Relaxed structures from a DFT study of the step HfCl4 → HfCl3* + Cl* on bare TiN(100)

They can include metastable forms, forms that only their symmetry keeps from distorting, and reference structures, such as a clean host or a free molecule. Many lattices were held, and may come from another functional. Learned potentials proposed many of the starting structures, and made any amorphous part.

A slab (4 Cl, 1 Hf, 52 N and 52 Ti atoms), relaxed in r2SCAN+rVV10 with the first 52 atoms held:
109
Lattice="10.77 0 0 0 10.77 0 0 0 19" pbc="T T F"
N 0 0 4.75
Ti 2.071 0.414 4.75
N 4.142 0.828 4.75
Ti 6.214 1.243 4.75
N 8.285 1.657 4.75
Ti 10.356 2.071 4.75
N 1.657 2.485 4.75
Ti 3.728 2.9 4.75
N 5.799 3.314 4.75
Ti 7.87 3.728 4.75
N 9.942 4.142 4.75
Ti 1.243 4.557 4.75
N 3.314 4.971 4.75
Ti 5.385 5.385 4.75
N 7.456 5.799 4.75
Ti 9.527 6.214 4.75
N 0.828 6.628 4.75
Ti 2.9 7.042 4.75
N 4.971 7.456 4.75
Ti 7.042 7.87 4.75
N 9.113 8.285 4.75
Ti 0.414 8.699 4.75
N 2.485 9.113 4.75
Ti 4.557 9.527 4.75
N 6.628 9.942 4.75
Ti 8.699 10.356 4.75
Ti 0 0 6.862
N 2.071 0.414 6.862
Ti 4.142 0.828 6.862
N 6.214 1.243 6.862
Ti 8.285 1.657 6.862
N 10.356 2.071 6.862
Ti 1.657 2.485 6.862
N 3.728 2.9 6.862
Ti 5.799 3.314 6.862
N 7.87 3.728 6.862
Ti 9.942 4.142 6.862
N 1.243 4.557 6.862
Ti 3.314 4.971 6.862
N 5.385 5.385 6.862
Ti 7.456 5.799 6.862
N 9.527 6.214 6.862
Ti 0.828 6.628 6.862
N 2.9 7.042 6.862
Ti 4.971 7.456 6.862
N 7.042 7.87 6.862
Ti 9.113 8.285 6.862
N 0.414 8.699 6.862
Ti 2.485 9.113 6.862
N 4.557 9.527 6.862
Ti 6.628 9.942 6.862
N 8.699 10.356 6.862
N 0.005 -0.001 8.982
Ti 2.088 0.421 8.961
N 4.141 0.828 9.005
Ti 6.192 1.239 8.956
N 8.281 1.656 8.982
Ti 10.36 2.063 8.96
N 1.659 2.486 8.985
Ti 3.731 2.897 8.967
N 5.794 3.321 8.996
Ti 7.86 3.737 8.967
N 9.946 4.141 8.984
Ti 1.264 4.56 8.979
N 3.319 4.972 9.004
N 7.449 5.795 9.003
Ti 9.509 6.214 8.976
N 0.83 6.63 8.988
Ti 2.923 7.036 8.98
N 4.972 7.459 8.992
Ti 7.028 7.848 8.986
N 9.109 8.282 8.987
Ti 0.418 8.706 8.965
N 2.486 9.111 8.987
Ti 4.552 9.532 8.978
N 6.628 9.938 8.986
Ti 8.701 10.35 8.962
Ti 5.377 5.4 9.148
Ti 8.308 1.657 10.965
Ti 1.659 2.46 10.976
Ti 5.806 3.209 10.986
Ti 9.964 4.124 10.971
Ti 0.811 6.642 10.976
Ti 9.111 8.303 10.977
Ti 2.466 9.124 10.979
Ti 6.638 9.969 10.977
Ti 10.763 10.768 10.972
N 2.052 0.41 11.085
N 6.235 1.24 11.075
N 10.358 2.062 11.119
N 3.722 2.894 11.056
N 7.882 3.704 11.094
N 1.215 4.546 11.107
Ti 3.215 4.947 11.061
Ti 7.561 5.787 11.054
N 9.55 6.218 11.113
N 2.876 7.053 11.11
Ti 4.958 7.556 11.06
N 7.058 7.887 11.112
N 0.409 8.706 11.12
N 4.547 9.562 11.05
N 8.704 10.358 11.121
Ti 4.126 0.806 11.193
N 5.384 5.387 11.251
Hf 5.319 5.609 13.269
Cl 4.184 0.867 13.546
Cl 4.903 7.895 13.683
Cl 3.225 4.607 13.787
Cl 7.619 5.375 13.849

A slab (4 Cl, 1 Hf, 52 N and 52 Ti atoms), relaxed in rev-vdW-DF2 with the first 52 atoms held:
109
Lattice="10.77 0 0 0 10.77 0 0 0 19" pbc="T T F"
N 0 0 4.75
Ti 2.071 0.414 4.75
N 4.142 0.828 4.75
Ti 6.214 1.243 4.75
N 8.285 1.657 4.75
Ti 10.356 2.071 4.75
N 1.657 2.485 4.75
Ti 3.728 2.9 4.75
N 5.799 3.314 4.75
Ti 7.87 3.728 4.75
N 9.942 4.142 4.75
Ti 1.243 4.557 4.75
N 3.314 4.971 4.75
Ti 5.385 5.385 4.75
N 7.456 5.799 4.75
Ti 9.527 6.214 4.75
N 0.828 6.628 4.75
Ti 2.9 7.042 4.75
N 4.971 7.456 4.75
Ti 7.042 7.87 4.75
N 9.113 8.285 4.75
Ti 0.414 8.699 4.75
N 2.485 9.113 4.75
Ti 4.557 9.527 4.75
N 6.628 9.942 4.75
Ti 8.699 10.356 4.75
Ti 0 0 6.862
N 2.071 0.414 6.862
Ti 4.142 0.828 6.862
N 6.214 1.243 6.862
Ti 8.285 1.657 6.862
N 10.356 2.071 6.862
Ti 1.657 2.485 6.862
N 3.728 2.9 6.862
Ti 5.799 3.314 6.862
N 7.87 3.728 6.862
Ti 9.942 4.142 6.862
N 1.243 4.557 6.862
Ti 3.314 4.971 6.862
N 5.385 5.385 6.862
Ti 7.456 5.799 6.862
N 9.527 6.214 6.862
Ti 0.828 6.628 6.862
N 2.9 7.042 6.862
Ti 4.971 7.456 6.862
N 7.042 7.87 6.862
Ti 9.113 8.285 6.862
N 0.414 8.699 6.862
Ti 2.485 9.113 6.862
N 4.557 9.527 6.862
Ti 6.628 9.942 6.862
N 8.699 10.356 6.862
N 0.005 -0.001 8.985
Ti 2.088 0.421 8.96
N 4.142 0.828 9.008
Ti 6.192 1.24 8.956
N 8.281 1.656 8.984
Ti 10.36 2.063 8.958
N 1.658 2.486 8.987
Ti 3.731 2.896 8.967
N 5.795 3.319 8.999
Ti 7.86 3.737 8.966
N 9.946 4.141 8.986
Ti 1.262 4.559 8.976
N 3.318 4.971 9.005
N 7.449 5.795 9.004
Ti 9.51 6.213 8.973
N 0.829 6.63 8.991
Ti 2.922 7.035 8.981
N 4.972 7.459 8.992
Ti 7.028 7.849 8.987
N 9.11 8.282 8.991
Ti 0.417 8.705 8.963
N 2.486 9.111 8.99
Ti 4.552 9.533 8.974
N 6.628 9.938 8.989
Ti 8.702 10.351 8.96
Ti 5.378 5.399 9.137
Ti 8.306 1.657 10.969
Ti 1.659 2.463 10.979
Ti 5.808 3.214 10.991
Ti 9.962 4.125 10.974
Ti 0.814 6.641 10.98
Ti 9.111 8.301 10.982
Ti 2.467 9.121 10.982
Ti 6.639 9.966 10.981
Ti 10.764 10.768 10.976
N 2.053 0.41 11.09
N 6.234 1.24 11.083
N 10.358 2.062 11.123
N 3.723 2.895 11.065
N 7.881 3.705 11.1
N 1.217 4.546 11.112
Ti 3.22 4.947 11.061
Ti 7.557 5.788 11.055
N 9.549 6.217 11.119
N 2.878 7.052 11.119
Ti 4.958 7.556 11.057
N 7.057 7.885 11.121
N 0.41 8.705 11.125
N 4.548 9.559 11.057
N 8.704 10.357 11.124
Ti 4.127 0.808 11.194
N 5.383 5.388 11.252
Hf 5.32 5.603 13.28
Cl 4.175 0.853 13.551
Cl 4.901 7.895 13.689
Cl 3.216 4.605 13.794
Cl 7.627 5.375 13.86

A slab (4 Cl, 1 Hf, 52 N and 52 Ti atoms), relaxed in PBEsol with the first 52 atoms held:
109
Lattice="10.77 0 0 0 10.77 0 0 0 19" pbc="T T F"
N 0 0 4.75
Ti 2.071 0.414 4.75
N 4.142 0.828 4.75
Ti 6.214 1.243 4.75
N 8.285 1.657 4.75
Ti 10.356 2.071 4.75
N 1.657 2.485 4.75
Ti 3.728 2.9 4.75
N 5.799 3.314 4.75
Ti 7.87 3.728 4.75
N 9.942 4.142 4.75
Ti 1.243 4.557 4.75
N 3.314 4.971 4.75
Ti 5.385 5.385 4.75
N 7.456 5.799 4.75
Ti 9.527 6.214 4.75
N 0.828 6.628 4.75
Ti 2.9 7.042 4.75
N 4.971 7.456 4.75
Ti 7.042 7.87 4.75
N 9.113 8.285 4.75
Ti 0.414 8.699 4.75
N 2.485 9.113 4.75
Ti 4.557 9.527 4.75
N 6.628 9.942 4.75
Ti 8.699 10.356 4.75
Ti 0 0 6.862
N 2.071 0.414 6.862
Ti 4.142 0.828 6.862
N 6.214 1.243 6.862
Ti 8.285 1.657 6.862
N 10.356 2.071 6.862
Ti 1.657 2.485 6.862
N 3.728 2.9 6.862
Ti 5.799 3.314 6.862
N 7.87 3.728 6.862
Ti 9.942 4.142 6.862
N 1.243 4.557 6.862
Ti 3.314 4.971 6.862
N 5.385 5.385 6.862
Ti 7.456 5.799 6.862
N 9.527 6.214 6.862
Ti 0.828 6.628 6.862
N 2.9 7.042 6.862
Ti 4.971 7.456 6.862
N 7.042 7.87 6.862
Ti 9.113 8.285 6.862
N 0.414 8.699 6.862
Ti 2.485 9.113 6.862
N 4.557 9.527 6.862
Ti 6.628 9.942 6.862
N 8.699 10.356 6.862
Ti 2.088 0.42 8.941
Ti 6.192 1.24 8.937
Ti 10.36 2.063 8.94
Ti 3.731 2.897 8.948
Ti 7.86 3.738 8.948
Ti 0.417 8.706 8.944
Ti 8.702 10.351 8.941
N 0.005 -0.001 8.962
N 4.142 0.828 8.988
N 8.282 1.656 8.961
N 1.659 2.486 8.967
N 5.794 3.318 8.977
N 9.946 4.142 8.964
Ti 1.263 4.559 8.957
N 3.317 4.972 8.985
N 7.45 5.795 8.985
Ti 9.509 6.214 8.955
N 0.829 6.63 8.968
Ti 2.923 7.035 8.963
N 4.972 7.46 8.972
Ti 7.028 7.848 8.968
N 9.109 8.282 8.968
N 2.486 9.112 8.969
Ti 4.552 9.532 8.954
N 6.627 9.938 8.968
Ti 5.378 5.399 9.106
Ti 8.307 1.657 10.928
Ti 1.659 2.463 10.942
Ti 9.963 4.125 10.936
Ti 0.812 6.641 10.94
Ti 9.11 8.301 10.942
Ti 2.466 9.122 10.944
Ti 6.639 9.968 10.943
Ti 10.764 10.768 10.935
N 6.238 1.24 11.048
N 3.722 2.896 11.032
Ti 5.808 3.211 10.951
Ti 3.218 4.946 11.025
Ti 7.559 5.786 11.02
Ti 4.957 7.56 11.02
N 4.548 9.559 11.026
N 2.05 0.41 11.056
Ti 4.127 0.807 11.143
N 10.358 2.062 11.087
N 7.882 3.703 11.068
N 1.216 4.546 11.079
N 9.55 6.218 11.085
N 2.875 7.054 11.084
N 7.059 7.888 11.086
N 0.409 8.706 11.088
N 8.705 10.358 11.088
N 5.383 5.391 11.204
Hf 5.32 5.614 13.219
Cl 4.182 0.855 13.488
Cl 4.899 7.89 13.624
Cl 3.235 4.611 13.734
Cl 7.613 5.387 13.796
